Calculated properties

## Ag2ScInSe4 (I-4)
DFT-HSE06 results
calculated band gap: 2.17 eV

## Ti4Mn3Co (P4/mmm)
DFT-r2SCAN results
volume: 13.4 Å³ per atom

## CuZn6Al2 (C2/m)
DFT-r2SCAN results
width of hyperbolic range: 0.00 eV
mean interband ε2 from 800 to 2500 nm: 62

## Ni3Cu4Zn (C2/m)
DFT-r2SCAN results
elastic constant (C44): 76.7 GPa
elastic constant (C55): 51.6 GPa
elastic constant (C66): 69.4 GPa
elastic constant (C15): 5.6 GPa
elastic constant (C25): -33.3 GPa
elastic constant (C35): 27.0 GPa

## V3Ru5 (Cmmm)
DFT-r2SCAN results
plasma frequency: 4.29 eV
rms Fermi velocity: 3.88 ×10⁵ m/s
resistivity times mean free path: 11.3 ×10⁻¹⁶ Ω m²
lowest plasma frequency: 3.69 eV
highest plasma frequency: 5.08 eV
resistivity times mean free path along best axis: 7.94 ×10⁻¹⁶ Ω m²

## Bi2NiPdO6 (P21/c)
r²SCAN+U shifted to the HSE06 gap results
refractive index at long wavelengths: 2.87
electronic permittivity: 8.25
refractive index at 589 nm: 3.50
birefringence at long wavelengths: 0.158
birefringence at 589 nm: 0.386
onset of direct absorption at 1 per μm: 1.93 eV

## CrRuIr4 (C2/m)
DFT-r2SCAN results
plasma frequency: 5.07 eV
rms Fermi velocity: 3.98 ×10⁵ m/s
resistivity times mean free path: 8.53 ×10⁻¹⁶ Ω m²
lowest plasma frequency: 4.40 eV
highest plasma frequency: 6.04 eV
resistivity times mean free path along best axis: 6.49 ×10⁻¹⁶ Ω m²

## La4N3S (R-3m)
DFT-r2SCAN results
electrons per atom (filled shells, La 5d): 1.5
band centre from the Fermi level (filled shells, La 5d): -2.82 eV
electrons per atom (filled shells, La 4f): 0.2
band centre from the Fermi level (filled shells, La 4f): -2.62 eV
electrons per atom (filled shells, N 2p): 4.0
band centre from the Fermi level (filled shells, N 2p): -2.67 eV